DFT results

PBEsol predicts that CoCd$_{3}$O$_{4}$ (Pm) has a largest atomic spin magnetic moment of 2.306 Bohr magnetons.
PBEsol gives chalcopyrite beryllium silicon nitride (uniaxially strained by -0.8% along [001]) an average electron effective mass of 0.35 m₀.